r²SCAN+rVV10 predicts that a surface Mo atom (bonded to 2 O and 10 Mo, and to Cl of the adsorbate; 1.2 Å below the adsorbate-free surface's top heavy atom) beside intact adsorbed HfCl4 on Mo(110) with one threefold-site O atom per two top-layer Mo atoms (2×1 periodicity) (areal coverage of 0.89 per square nanometer) (remark: at best metastable, as a reacted form is lower) has a minimum Mo–O bond length of 2.05 Å, a max. Mo-O bond distance of 2.14 Å, a minimum bond distance r_min(Mo–Mo) of 2.57 Å, an upper end of the Mo–Mo bond-length range of 3.20 Å and a molybdenum–chlorine bond distance to the adsorbate of 2.89 Å.